First-principles data

| Crystal | Symmetry | Method | Result |
|---|---|---|---|
| LiGe$_2$N$_3$ | Cmc2$_1$, #36 | r2SCAN meta-GGA | mean Bader atomic volume of lithium 3.2 Å³; mean Bader atomic volume of germanium 8.7 Å³; mean Bader atomic volume of nitrogen 15.3 Å³ |
| BiZnNi | P2$_1$/m, #11 | r2SCAN meta-GGA | R at λ = 450 nm 51 %; R at λ = 550 nm 59 %; R at λ = 633 nm 64 %; R at λ = 650 nm 65 % |
| C$_{12}$H$_{11}$N$_3$OS | P$\bar{1}$, #2 | r2SCAN+rVV10 | shortest H–N distance 1.03 Å; shortest C–H distance 1.08 Å; shortest C–O distance 1.24 Å; shortest C–N distance 1.30 Å; closest C–C contact distance 1.37 Å; shortest C–S distance 1.71 Å |
| RuRbF$_5$ | C2/c, #15 | r2SCAN shifted to the HSE06 gap | refractive index n (λ → ∞) 1.65; electronic dielectric constant 2.72; refractive index at a wavelength of 589 nm 1.71; birefringence in the long-wavelength limit 0.110; birefringence at 589 nm 0.204; photon energy at which the direct absorption coefficient reaches 1 μm⁻¹ 2.56 eV |
| AuCs$_2$O$_2$ | I4/mmm, #139 | HSE06 hybrid DFT | maximum absolute site-projected moment within O spheres 0.35 μB; maximum absolute site-projected moment within Au spheres 0.23 μB |
| AlGa$_2$V$_8$ | C2/m, #12 | r2SCAN meta-GGA | average Bader charge of V 0.25 e; average Bader charge of Ga -0.98 e; average Bader charge of Al -0.07 e |
| C$_7$H$_8$AuBrN$_2$ | P$\bar{1}$, #2 | r2SCAN+rVV10 | effective mass of holes at an angle of 6° to [01$\bar{1}$] 4.2 m_0; effective mass of holes at 5° to the bc-plane normal 7.8 m_0; effective mass of holes at an angle of 13° to [011] 28 m_0 |
| AgBO$_2$ (silver metaborate) | C2/c, #15 | r2SCAN+rVV10 shifted to the HSE06 gap | refractive index n (λ → ∞) 1.86; electronic dielectric constant 3.48; refractive index at a wavelength of 589 nm 1.90; birefringence in the long-wavelength limit 0.049; birefringence at 589 nm 0.055; Abbe number V$_d$ 29 |
| Ho$_3$NdS$_6$ | P2$_1$/m, #11 | r2SCAN meta-GGA | stiffness coefficient c$_{44}$ 39.8 GPa; stiffness coefficient c$_{55}$ 37.9 GPa; stiffness coefficient c$_{66}$ 26.5 GPa; stiffness coefficient c$_{15}$ 0.1 GPa; stiffness coefficient c$_{25}$ -1.0 GPa; stiffness coefficient c$_{35}$ -9.5 GPa |
| Ag$_5$Mg$_4$La | P4/mmm, #123 | r2SCAN meta-GGA | density of states at the Fermi energy 0.45 per eV per atom |
| C$_9$H$_{10}$Br$_3$NO | P$\bar{1}$, #2 | r2SCAN+rVV10 | energy offset between the first and second valence bands 0.13 eV |
| K2CaNpF8 | I-4m2 | r2SCAN meta-GGA | net magnetization 0.25 μB/atom |
| SnInTbCl$_6$ | P312, #149 | r2SCAN+rVV10 | electron DOS effective mass 3.1 m_0; electron effective density of states (Nc) at room temperature 1.4e+20 cm^-3; energy difference between the first and second conduction bands 0.09 eV; hole effective mass m$_p$* 1.5 m_0; hole density-of-states effective mass 1.7 m_0; effective valence band density of states (300 K) 5.7e+19 cm^-3 |
| CdBaCs$_2$Cl$_6$ | Fm$\bar{3}$m, #225 | r2SCAN+rVV10 | energy above hull (E$_{hull}$) 62 meV atom⁻¹; energy of cohesion 3.55 eV atom⁻¹; density ρ 3.53 g/cm³ |
| Rh$_5$Y$_2$B$_2$Sb | P4/mbm, #127 | r2SCAN meta-GGA | 5s orbital population per Sb atom (occupied states) 1.5; normalized first moment of the occupied Sb 5s projected density of states about E$_F$ -10.80 eV; 5p orbital population per Sb atom (occupied states) 3.3; normalized first moment of the occupied Sb 5p projected density of states about E$_F$ -4.68 eV |
| ZnHf$_3$O | Cmcm, #63 | r2SCAN meta-GGA | stiffness coefficient c$_{44}$ 62.7 GPa; stiffness coefficient c$_{55}$ 111 GPa; stiffness coefficient c$_{66}$ 140 GPa |